| Crystal | Case | Method | Remark | Work function (8.9 per nm²) [eV] | Mean Bader charge per adsorbate (8.9 per nm²) [e] |
|---|---|---|---|---|---|
| SiH<sub>3</sub>-covered Cu(111) | surface cell area 0.9 nm² | rev-vdW-DF2 | at best metastable in rev-vdW-DF2 | 4.81 | 0.00 |